Compound  Symmetry  Functional  Result
Ca₂Sc₂CBi₂  I4/mmm  r2SCAN  n(Sc 3d) per atom summed over filled states 1.8; n(C 2p) per atom summed over filled states 3.7; occupied C 2p band centre relative to EF -2.29 eV; n(Bi 6s) per atom summed over filled states 1.7; occupied Bi 6s band centre relative to EF -11.31 eV; n(Bi 6p) per atom summed over filled states 4.5
Y₄GeSe₂S  P2/m  r2SCAN  n(Y 4d) per atom summed over filled states 2.1; n(Ge 4s) per atom summed over filled states 1.3; occupied Ge 4s band centre relative to EF -8.70 eV; n(Ge 4p) per atom summed over filled states 3.3; occupied Ge 4p band centre relative to EF -2.18 eV; n(Se 4p) per atom summed over filled states 4.7
C₁₄H₁₉CrNO₂S₂  P1̄  r2SCAN+rVV10  n(C 2p) per atom summed over filled states 2.8; carbon 2p band centre (filled states only, valence band top at zero) -5.60 eV; n(O 2p) per atom summed over filled states 4.5; oxygen 2p band centre (filled states only, valence band top at zero) -6.39 eV; n(S 3p) per atom summed over filled states 4.2; sulfur 3p band centre (filled states only, valence band top at zero) -2.83 eV
Y₂ZnSi₃  Imm2  r2SCAN  n(Y 4d) per atom summed over filled states 2.4; occupied Y 4d band centre relative to EF -2.69 eV; n(Zn 3d) per atom summed over filled states 9.9; occupied Zn 3d band centre relative to EF -8.25 eV; n(Si 3p) per atom summed over filled states 3.1; occupied Si 3p band centre relative to EF -3.99 eV
ScTiIrGa  P4mm  r2SCAN  n(Ga 4s) per atom summed over filled states 1.2; occupied Ga 4s band centre relative to EF -7.15 eV; n(Ga 4p) per atom summed over filled states 2.5; occupied Ga 4p band centre relative to EF -3.24 eV
LaAcI₅  P2₁/m  r2SCAN+rVV10  n(I 5p) per atom summed over filled states 5.2; iodine 5p band centre (filled states only, valence band top at zero) -3.72 eV
CsBa₂Cl₅  P2₁/c  r2SCAN+rVV10  n(Cs 5p) per atom summed over filled states 6.0; cesium 5p band centre (filled states only, valence band top at zero) -5.85 eV; n(Ba 5p) per atom summed over filled states 6.0; barium 5p band centre (filled states only, valence band top at zero) -10.27 eV; n(Cl 3p) per atom summed over filled states 5.8; chlorine 3p band centre (filled states only, valence band top at zero) -0.87 eV
MgMn4Si8O22  P1  r2SCAN+U  n(Mn 3d) per atom summed over filled states 5.0; manganese 3d band centre (filled states only, valence band top at zero) -3.52 eV; n(Si 3p) per atom summed over filled states 0.9; silicon 3p band centre (filled states only, valence band top at zero) -6.31 eV; n(O 2p) per atom summed over filled states 5.2; oxygen 2p band centre (filled states only, valence band top at zero) -4.54 eV
Ti₄W₂Al₃C₃  C2/c  r2SCAN  n(Ti 3d) per atom summed over filled states 2.9; occupied Ti 3d band centre relative to EF -2.58 eV; n(W 5d) per atom summed over filled states 4.9; occupied W 5d band centre relative to EF -3.51 eV; n(Al 3p) per atom summed over filled states 2.3; occupied Al 3p band centre relative to EF -3.18 eV
barium stannate (BaSnO₃)  R3̄  r2SCAN  n(O 2p) per atom summed over filled states 5.2; oxygen 2p band centre (filled states only, valence band top at zero) -1.48 eV
La₂CoIr₄P₃  P4̄m2  r2SCAN  n(La 5d) per atom summed over filled states 2.3; occupied La 5d band centre relative to EF -3.41 eV; n(La 4f) per atom summed over filled states 0.2; occupied La 4f band centre relative to EF -2.35 eV; n(Co 3d) per atom summed over filled states 7.6; occupied Co 3d band centre relative to EF -3.49 eV
La₄Ni₃C₅  C2/m  r2SCAN  n(C 2p) per atom summed over filled states 3.1; occupied C 2p band centre relative to EF -4.52 eV
Hf₃NiAl₂N  Fd3̄m  r2SCAN  n(N 2p) per atom summed over filled states 4.0; occupied N 2p band centre relative to EF -5.37 eV
Ca₃Au₄Zn₄  Immm  r2SCAN  n(Au 5d) per atom summed over filled states 9.8; occupied Au 5d band centre relative to EF -4.99 eV; n(Zn 3d) per atom summed over filled states 10; occupied Zn 3d band centre relative to EF -7.53 eV
Rb₃Cu₂InF₉  C2/m  r2SCAN+U  n(Rb 4p) per atom summed over filled states 6.0; occupied Rb 4p band centre relative to EF -10.55 eV; n(Cu 3d) per atom summed over filled states 9.5; occupied Cu 3d band centre relative to EF -2.67 eV; n(In 5s) per atom summed over filled states 0.4; occupied In 5s band centre relative to EF -8.30 eV
SrCo₃O₆  C2/m  r2SCAN+U  n(Co 3d) per atom summed over filled states 7.1; cobalt 3d band centre (filled states only, valence band top at zero) -2.41 eV; n(O 2p) per atom summed over filled states 5.0; oxygen 2p band centre (filled states only, valence band top at zero) -3.12 eV